crystal, space group, theory, remark, E_f [eV atom⁻¹]
tetragonal BeCd₃S₄, I4̄2m, SCAN, doubtful: it includes the strain energy of another functional's geometry, -0.9